DFT results

Q: What does DFT-r2SCAN give for GaNi3La3 in Cmcm, orthorhombic?
A: The lightness (L*) is 80, the a* value is 1, the b* coordinate in CIELAB colour space is 0.00 and the C* (CIELAB color) is 1.

Q: What does DFT-r2SCAN give for In4Ag5 in P-1, triclinic?
A: The lightness (L*) is 91, the a* value is 0.00, the b* coordinate in CIELAB colour space is 2 and the C* (CIELAB color) is 2.

Q: What does DFT-r2SCAN give for Rh6Al5Si in Immm?
A: The lightness (L*) is 72, the a* value is 4, the b* coordinate in CIELAB colour space is 4 and the C* (CIELAB color) is 5.

Task: estimate the DFT-r2SCAN result for ZrCoRuSi2 in I-4m2.
Answer: lightness (L*) 74, a* value 1, b* coordinate in CIELAB colour space 3 and C* (CIELAB color) 4

Q: What does DFT-r2SCAN give for AlRhLa3 in C2/m, monoclinic?
A: The lightness (L*) is 80, the a* value is -2, the b* coordinate in CIELAB colour space is 5 and the C* (CIELAB color) is 5.

Task: estimate the DFT-r2SCAN result for V2Os3Si2 in R3m.
Answer: lightness (L*) 80, a* value -2, b* coordinate in CIELAB colour space -1 and C* (CIELAB color) 2

Q: What does DFT-r2SCAN give for Al2PtPdSr in P4/nmm, tetragonal?
A: The lightness (L*) is 84, the a* value is 0.00, the b* coordinate in CIELAB colour space is 3 and the C* (CIELAB color) is 3.

Q: What does DFT-r2SCAN give for AgPdMg4La2 in Amm2, orthorhombic?
A: The lightness (L*) is 85, the a* value is 1, the b* coordinate in CIELAB colour space is 2 and the C* (CIELAB color) is 2.